Calculated properties

1. cubic Ag₃PS₄ (#215), +0.5% equibiaxial strain in (111): SOGGA11 lowest Γ-point phonon frequency excluding acoustic modes (imaginary reported as negative) 18.96 cm^-1
2. Sc3Ni2Hg (P4/mmm), on the lattice of Sc3Ni2Zn: DFT (PBEsol) (remark: without LO-TO splitting) maximum zone-center phonon frequency (no LO-TO splitting) 305 cm^-1
3. monoclinic GaSbO₄ (#14): DFT (PBEsol) V/N 10.9 Å3/atom
4. orthorhombic LaPt₂Ag₂ (#69): AM05 DOS near E_F (about ±0.4 eV) 0.395 states/eV per atom
5. tetragonal MnGaGe (#129), uniaxially strained by -0.8% along [100]: DFT (r2SCAN) c-axis lattice parameter 5.902 Å, volumetric mass density 6.939 g cm⁻³, mean nearest-neighbour distance 2.521 Å, shortest Ga–neighbor distance in the first coordination shell 2.485 Å, first-shell Ga bond distance (max.) 2.830 Å, average lateral strain 0.110 % [observed: unstrained MnGaGe (Cu2Sb type, P4/nmm): a = 3.963, c = 5.895 Å]
6. cubic K₂NaSb (#216): MACE-MPA-0 (machine-learned potential) formation energy from the elements -0.39 eV atom⁻¹
7. B6P2AsSb3 (P3m1): DFT (PBEsol) (remark: without LO-TO splitting) maximum zone-center phonon frequency (no LO-TO splitting) 748 cm^-1
8. cubic CsRbKSb (#216): DFT (r2SCAN) (remark: doubtful) harmonic average of the effective mass of holes over crystal directions 0.846 m_0
9. monoclinic Ag₂MgGeSe₂Te₂ (#5), lattice fixed to that of Ag₂CdGeSe₂Te₂: hybrid DFT (HSE06) calculated minimum direct band gap 0.978 eV
10. cubic Pt₄InGa₃Ge₄ (#215): DFT (r2SCAN) formation energy from the elements -0.46 eV atom⁻¹
11. Hf3NbNi2 (Fmm2): DFT (LDA) formation energy from the elements -0.35 eV atom⁻¹
12. hexagonal Cu₃Sn (#194), +1% equibiaxial strain in (0001): WC calculated band gap E_g 0.00 eV [observed: unstrained Cu3Sn (phase not stated): band gap = 0 eV (a metal, no gap)]
13. monoclinic TaNbAsSb (#7): DFT (PBEsol) (remark: without LO-TO splitting) maximum zone-center phonon frequency (no LO-TO splitting) 291 cm^-1
14. trigonal SrMgAg₂Si₂ (#164): DFT (PBEsol) (remark: without LO-TO splitting) maximum zone-center phonon frequency (no LO-TO splitting) 268 cm^-1
15. orthorhombic Zr₂NiSb (#38): DFT (r2SCAN) formation energy from the elements -0.60 eV atom⁻¹
16. rhombohedral Zr₃C₂ (#166), lattice fixed to that of Ta₃C₂: hybrid DFT (HSE06) DOS near E_F (about ±0.2 eV) 0.260 states/eV per atom